Fe₃Li in Pm3̄m by DFT-PBEsol → density of states within about 0.2 eV of the Fermi energy 0.739 states/eV per atom, average electron speed at the Fermi level 3.269 10⁵ m/s, near-E_F spin polarization 13.12 %, G_VRH 60.50 GPa, aggregate Young's modulus Y (VRH) 159.7 GPa, single-crystal elastic constant C11 175.0 GPa